DFT results

According to DFT-HSE06, Sr4Pd4Sb3As (Imm2) has a ΔH_f of -1.06 eV atom⁻¹.
At the rVV10 level, ordered Mo0.5W0.5F5 (No. 2) shows a ΔH_f of -2.58 eV atom⁻¹.
At the AM05 level, Mg5Zn2O7 (No. 139) (remark: doubtful: it includes the strain energy of another functional's geometry) shows a ΔH_f of -2.38 eV atom⁻¹.
According to DFT-PBEsol, cubic magnesium fluorozirconate has a ΔH_f of -3.69 eV atom⁻¹.
According to DFT (LDA), ordered Cd0.25Zn0.75Se (No. 215) has a ΔH_f of -0.55 eV atom⁻¹.
According to DFT-r2SCAN, B4NP2As (No. 160) has a ΔH_f of -0.17 eV atom⁻¹.
At the DFT-r2SCAN level, Ge3Si7 (R3m) shows a ΔH_f of 0.01 eV atom⁻¹.
According to r²SCAN+SOC, Cd5HgSSe5 (R3) (remark: doubtful: it includes the strain energy of another functional's geometry) has a ΔH_f of -0.69 eV atom⁻¹.